Calculated properties

Within HSE06, a neutral vacant germanium site (VGe) (site 11 of 15) in Ge15Si (space group P1, no. 1) (32-atom supercell, Ge-rich conditions) (remark: doubtful: it includes the strain energy of another functional's geometry) is found to have a defect formation energy of 2.89 eV.